TiNb3Se8 (P-3m1) by rMS-RPBEl (remark: doubtful: it includes the strain energy of another functional's geometry) → heat of formation -0.8 eV atom⁻¹